First-principles data

At the rev-vdW-DF2 level, a two-dimensional crystal of orthorhombic C2N2H5Cl (Cmc21, No. 36) (layer count 1) (remark: doubtful) shows an ionization energy of 7.35 eV. At the DFT (r2SCAN) level, substitutional W on the Ti site (W_Ti) in tetragonal ScTi2Fe3 (P4/mmm, No. 123) (1 of 8 replaced) shows a substitution energy of 0.19 eV. According to HSE03, the tetragonal SrLa2Ag (110) surface (P4mm, No. 99) (8.0 Å thick layer) (remark: doubtful: it includes the strain energy of another functional's geometry) has a surface energy of 0.57 J/m2. At the MACE-MPA-0+D3(BJ) (machine-learned potential) level, Bi4As4Se8TeS3 (Pm) shows a volume of 25.7 Å³/atom. According to optB88-vdW, substitutional Pd on the Ni site (Pd_Ni) in monoclinic NiWO4 (P2/c, No. 13) (25% Pd-doped) (remark: not the ground state) has a net spin moment of the cell of 3.999 μB and a largest spin moment on one atom of 1.536 μB. According to GAM, trigonal CoAgAl2 (P-3m1, No. 164) has a computed band gap of 0.00 eV. At the DFT (r2SCAN) level, the monoclinic Nb2Co7 (001) surface (C2/m, No. 12) (5.8 Å thick layer) shows a computed band gap of 0.00 eV. At the r²SCAN+rVV10+SOC level, substitutional Ga on the Li site (Ga_Li) in cubic Li3BaNb4O12 (Im-3, No. 204) (1 of 6 replaced) shows a density of states within about 0.4 eV of the Fermi level of 0.143 states/eV per atom. At the DFT-PBEsol level, a neutral Pt vacancy (9-fold site) in Pt3Sn2 (Cmcm) (30-atom cell) shows a density of states within about 0.4 eV of the Fermi level of 0.381 states/eV per atom. According to DFT-PBEsol, the (10-10) surface of MnPtF6 (R-3) (7.6 Å film) (remark: not the ground state) has a net magnetic moment of 0.53 μB/atom. At the DFT-PBEsol level, substitutional P on the S site (P_S) (site 3 of 3) in monoclinic CsAgTeS3 (P21/c, No. 14) (1 of 12 replaced) (remark: doubtful) shows a substitution energy of 1.73 eV. According to hybrid DFT (HSE06), the (100) surface of ZrIr2In (I4/mmm) (8.6 Å film) has a work function of 4.10 eV. At the DFT-PBEsol level, the L12 ScRh3 (111) surface (4.5 Å thick layer) shows a surface energy of 2.15 J/m2. According to rMS-RPBEl, substitutional In on the Si site (In_Si) in CsCl-type CoSi (Pm-3m, No. 221) (1 of 16 replaced) has a density of states within about 0.4 eV of the Fermi level of 0.497 states/eV per atom, a spin polarisation near the Fermi level of -6.16 %, a net spin moment of the cell of 3.865 μB and a largest spin moment on one atom of 0.643 μB. At the PET-OMat-S (machine-learned potential) level, the (11-20) surface of MgPb2S2Se (P3m1) (4.1 Å film) shows a surface energy of 0.16 J/m2. According to DFT (r2SCAN), orthorhombic MnCoB2 (Pmc21, No. 26) has a density of states within about 0.2 eV of the Fermi level of 0.405 states/eV per atom, a spin polarisation near the Fermi level of -48.75 % and a largest spin moment on one atom of 2.283 μB. According to r²SCAN+rVV10, the tetragonal Pd4NiAl5 (110) surface (P4/mmm, No. 123) (4.2 Å thick layer) has a work function of 4.89 eV. At the hybrid DFT (HSE06) level, tetragonal Rb2TeBr4I2 (I4/m, No. 87) shows a lattice constant a of 7.945 Å, a lattice constant c of 11.61 Å, a density of 3.952 g/cm³, a mean distance to the nearest neighbour of 2.967 Å and a shortest distance between two atoms of 2.709 Å. According to DFT (r2SCAN), the orthorhombic K2PtSb2 (010) surface (Cmcm, No. 63) (14.5 Å thick layer) has an electron affinity of 1.90 eV. At the HSE06+D3(BJ) level, a two-dimensional crystal of rhombohedral Ag2RuBr6 (R-3, No. 148) (layer count 1) shows an electron affinity of 6.18 eV. According to hybrid DFT (HSE06), a neutral B interstitial (B_i) in cubic BaCa3Pd (Pm-3m, No. 221) (relative to the pure elements, supercell of 40 atoms) (remark: doubtful: it includes the strain energy of another functional's geometry) has a formation energy of 1.77 eV. According to DFT-PBEsol, a neutral vacant Hf site (Va_Hf) (site 1 of 2) in monoclinic Hf3Ta2C5 (C2/m, No. 12) (relative to the pure elements, supercell of 30 atoms) has a formation energy of 6.75 eV. According to DFT-PBEsol, a neutral vacant Cs site (Va_Cs) in orthorhombic Cs2AgAs (Cmcm, No. 63) (relative to the pure elements, supercell of 32 atoms) (remark: doubtful) has a formation energy of 1.26 eV. According to WC, the tetragonal ordered MgSe0.8Te0.2 (100) surface (I-4m2, No. 119) (6.4 Å thick layer) has an ionization energy of 5.32 eV.